[PBE] BaTiGe (space group P4/nmm, #129), indium dopant on a germanium site (InGe), -1.6% equibiaxial strain parallel to (001), In doping level 25%: density of states within about 0.4 eV of the Fermi energy = 1.329 states/eV per atom
[r2SCAN] InAlPSb (space group P3m1): density of states within about 0.4 eV of the Fermi energy = 0.074 states/eV per atom
[PBE] LiZn₃ (space group P6₃/mmc, #194) (remark: doubtful): density of states within about 0.4 eV of the Fermi energy = 0.232 states/eV per atom
[PBEsol] hexagonal vanadium disilicide, germanium dopant on a silicon site (Ge_{Si}), doped with 5.56% germanium: density of states within about 0.4 eV of the Fermi energy = 0.469 states/eV per atom
[r²SCAN+D3(BJ)] RbBi2 (space group I41/amd): density of states within about 0.4 eV of the Fermi energy = 0.512 states/eV per atom
[vdW-DF] MoVS4 (space group P-6m2): density of states within about 0.4 eV of the Fermi energy = 0.289 states/eV per atom, spin polarization near the Fermi level = -19.22 %, maximum atom-resolved spin moment = 0.673 μ_B
[PBE+D3] GeSi3C3Sn (space group P3m1), P substituting for Si (next to 1 C), 1 in 12: density of states within about 0.4 eV of the Fermi energy = 0.175 states/eV per atom
[r2SCAN] h-ZrRuP (space group P-62m): density of states within about 0.4 eV of the Fermi energy = 0.482 states/eV per atom
[LDA] ordered Ta₀.₅Nb₀.₅W (space group P2/m, #10): density of states within about 0.4 eV of the Fermi energy = 0.704 states/eV per atom
[WC] Sr₃La₄ (space group Cm, #8): density of states within about 0.4 eV of the Fermi energy = 1.472 states/eV per atom
[revPBE+D3(BJ)] ordered Si₁.₅Ge₀.₅C (space group P2₁, #4), arsenic dopant on a carbon site (AsC) (site 1 of 2), 1/8 substitution: density of states within about 0.4 eV of the Fermi energy = 0.167 states/eV per atom
[LAK] Li₃Pb (space group Fm3̄m, #225), neutral hydrogen in an interstitial position (Hᵢ), 32 atoms/cell: density of states within about 0.4 eV of the Fermi energy = 0.281 states/eV per atom
[LDA] silver arsenide (Ag₃As) (space group P6₃/mmc, #194), neutral silver self-interstitial (Agᵢ), 24 atoms/cell: density of states within about 0.4 eV of the Fermi energy = 0.274 states/eV per atom
[PBE] La2NiSi3 (space group P-6m2), neutral H interstitial, 24-atom cell: density of states within about 0.4 eV of the Fermi energy = 0.644 states/eV per atom
[PBE] Ni₂CuSn (space group Amm2, #38), germanium dopant on a tin site (GeSn) (site 1 of 2), 1/8 substitution: density of states within about 0.4 eV of the Fermi energy = 0.607 states/eV per atom
[vdW-DF] MoPt₂Si₃ (space group Pmc2₁, #26): density of states within about 0.4 eV of the Fermi energy = 0.218 states/eV per atom
[vdW-DF-cx] Hf₂ZrCN₂ (space group Imm2, #44), neutral missing zirconium atom (VZr), biaxially strained by -1% in the (001) plane (ordered-cell indices), supercell of 30 atoms: density of states within about 0.4 eV of the Fermi energy = 0.206 states/eV per atom
[LDA] Ta₂WReS₈ (space group Pmm2, #25): density of states within about 0.4 eV of the Fermi energy = 0.220 states/eV per atom
[GFN1-xTB (tight binding)] ordered Si₂.₅Ge₁.₅C (space group Cm, #8), aluminum dopant on a silicon site (AlSi) (site 3 of 5), 1/15 substitution: density of states within about 0.4 eV of the Fermi energy = 0.133 states/eV per atom
[MS2] A15 trimolybdenum silicide (space group Pm3̄n, #223): density of states within about 0.4 eV of the Fermi energy = 0.464 states/eV per atom
[r2SCAN] Co₃Al₈ (space group C2/m, #12): density of states within about 0.4 eV of the Fermi energy = 0.359 states/eV per atom
[PBE] CaAg (space group R-3m): density of states within about 0.4 eV of the Fermi energy = 0.683 states/eV per atom, VRH shear modulus G = 16.38 GPa, polycrystalline Young's modulus (Hill) = 42.72 GPa, elastic stiffness c11 = 59.95 GPa, elastic stiffness c12 = 25.51 GPa, elastic stiffness c13 = 23.21 GPa
[r²SCAN+D3(BJ)] Hf₅NbC₆ (space group P3̄m1, #164), tin dopant on a niobium site (SnNb), 1/4 substitution: density of states within about 0.4 eV of the Fermi energy = 0.164 states/eV per atom
[PBEsol] AgCuAl₂ (space group P4mm, #99) (remark: doubtful): density of states within about 0.4 eV of the Fermi energy = 0.397 states/eV per atom
[PBE] YbBiSb (space group Amm2, #38), germanium dopant on an antimony site (GeSb) (next to 4 Bi, 2 Sb and 6 Yb), 1/12 substitution: density of states within about 0.4 eV of the Fermi energy = 1.324 states/eV per atom
[PBE] Hf₂ZrTiN₄ (space group P2/m, #10), oxygen dopant on a nitrogen site (ON) (next to 3 Hf, 2 Ti and 1 Zr), doped with 6.25% oxygen: density of states within about 0.4 eV of the Fermi energy = 0.366 states/eV per atom
[rVV10] Cr₃Ge₂ (space group P6̄m2, #187), silicon dopant on a germanium site (SiGe) (3-fold site), 1/12 substitution: density of states within about 0.4 eV of the Fermi energy = 0.797 states/eV per atom
[PBE] HfNi₅ (space group F4̄3m, #216), palladium dopant on a nickel site (PdNi) (16-fold site), 1/20 substitution (remark: doubtful): density of states within about 0.4 eV of the Fermi energy = 1.054 states/eV per atom
[PBE] ZrN (space group I4/mmm), under -0.75% of biaxial strain in the (001) plane: density of states within about 0.4 eV of the Fermi energy = 0.328 states/eV per atom
[PBE] NaZn4As3 (space group R-3m): density of states within about 0.4 eV of the Fermi energy = 0.056 states/eV per atom
[r²SCAN+D3(BJ)] HfTiSe₂Te₂ (space group P3m1, #156), neutral titanium-on-tellurium antisite (TiTe) (next to 3 Ti), 24 atoms/cell: density of states within about 0.4 eV of the Fermi energy = 0.644 states/eV per atom
[PW91] Al6SiGe (space group P-6m2), Zn substituting for Ge, 25% Zn: density of states within about 0.4 eV of the Fermi energy = 0.426 states/eV per atom